orthorhombic RbKAlF$_{5}$ (Pmmm), neutral K-site vacancy (VK), relative to the pure elements, supercell of 32 atoms; MACE-MPA-0 (machine-learned potential); defect formation energy: 4.09 eV